{"formula": "ordered Cd₀.₅Zn₀.₅Se", "sg": "P3m1", "case": "Cd-site In", "xc": "DD-RSH-CAM", "ε(0/+) − E_v [eV]": 2.29, "E_c − ε(0/+) [eV]": 0.02}